Simulation summary

[DFT (PBE)] C6Si5Zr (space group P3m1): electron band mass = 0.76 mₑ
[vdW-DF] Ga4SSe3 (space group P3m1), +1.8% shear, axes [11-20] and [0001]: electron band mass = 0.14 mₑ
[DFT (PBE)] Sc2InAl3N6 (space group Amm2) (remark: doubtful): electron band mass = 0.32 mₑ
[LDA+U] GeO2Sn (space group P4mm), same cell size and shape as CdSnO2: electron band mass = 0.47 mₑ